| Formula | Symmetry | Functional | Result |
|---|---|---|---|
| BaFe2O4 | P6322 | r2SCAN+U | number of electrons in occupied 5p states per Ba atom 5.9; mean energy of the filled barium 5p states measured from the valence band edge -11.01 eV; number of electrons in occupied 3d states per Fe atom 5.8; mean energy of the filled iron 3d states measured from the valence band edge -4.42 eV; number of electrons in occupied 2p states per O atom 5.2; mean energy of the filled oxygen 2p states measured from the valence band edge -2.08 eV |
| La2Ru3Si5 | Ibam | r2SCAN | number of electrons in occupied 3p states per Si atom 2.7; occupied Si 3p band center relative to the Fermi level -3.59 eV |
| BaO6SbV | P-31c | r2SCAN | number of electrons in occupied 5p states per Sb atom 1.0; mean energy of the filled antimony 5p states measured from the valence band edge -4.08 eV; number of electrons in occupied 2p states per O atom 5.0; mean energy of the filled oxygen 2p states measured from the valence band edge -1.87 eV |
| C2CuO6Tl2 | P2_1/c | r2SCAN+U | number of electrons in occupied 6s states per Tl atom 1.8; mean energy of the filled thallium 6s states measured from the valence band edge -3.01 eV; number of electrons in occupied 6p states per Tl atom 0.6; mean energy of the filled thallium 6p states measured from the valence band edge -3.59 eV; number of electrons in occupied 3d states per Cu atom 9.2; mean energy of the filled copper 3d states measured from the valence band edge -3.56 eV |
| B4FeLi4Mn3O12 | P1 | r2SCAN+U | number of electrons in occupied 3d states per Mn atom 5.2; mean energy of the filled manganese 3d states measured from the valence band edge -2.58 eV; number of electrons in occupied 3d states per Fe atom 6.2; mean energy of the filled iron 3d states measured from the valence band edge -3.23 eV; number of electrons in occupied 2p states per B atom 1.0; mean energy of the filled boron 2p states measured from the valence band edge -5.91 eV |
| La3ZnGa3Ge2 | P-62m | r2SCAN | number of electrons in occupied 4p states per Ge atom 2.7; occupied Ge 4p band center relative to the Fermi level -2.18 eV |
| Ag9Zn2In | P4/mmm | r2SCAN | number of electrons in occupied 4d states per Ag atom 9.9; occupied Ag 4d band center relative to the Fermi level -5.05 eV; number of electrons in occupied 3d states per Zn atom 10; occupied Zn 3d band center relative to the Fermi level -7.68 eV; number of electrons in occupied 5s states per In atom 1.4; occupied In 5s band center relative to the Fermi level -5.91 eV |
| AlAuCu14 | Amm2 | r2SCAN | number of electrons in occupied 3d states per Cu atom 9.8; occupied Cu 3d band center relative to the Fermi level -3.03 eV; number of electrons in occupied 5d states per Au atom 9.7; occupied Au 5d band center relative to the Fermi level -5.90 eV; number of electrons in occupied 3p states per Al atom 2.8; occupied Al 3p band center relative to the Fermi level -4.37 eV |
| AgAuYZn | F-43m | r2SCAN | number of electrons in occupied 4d states per Y atom 2.6; occupied Y 4d band center relative to the Fermi level -2.46 eV; number of electrons in occupied 4d states per Ag atom 9.8; occupied Ag 4d band center relative to the Fermi level -4.74 eV; number of electrons in occupied 5d states per Au atom 9.6; occupied Au 5d band center relative to the Fermi level -4.79 eV |
| Bi3PtO7 | C2221 | r2SCAN | number of electrons in occupied 2p states per O atom 4.9; occupied O 2p band center relative to the Fermi level -3.67 eV |
| La6Pd2PtN | P21/c | r2SCAN | number of electrons in occupied 5d states per Pt atom 8.9; occupied Pt 5d band center relative to the Fermi level -3.88 eV; number of electrons in occupied 2p states per N atom 3.9; occupied N 2p band center relative to the Fermi level -3.02 eV |
| BrF3KSb | P-1 | r2SCAN | number of electrons in occupied 3p states per K atom 6.0; mean energy of the filled potassium 3p states measured from the valence band edge -11.64 eV; number of electrons in occupied 5s states per Sb atom 1.7; mean energy of the filled antimony 5s states measured from the valence band edge -6.16 eV; number of electrons in occupied 5p states per Sb atom 1.3; mean energy of the filled antimony 5p states measured from the valence band edge -4.09 eV |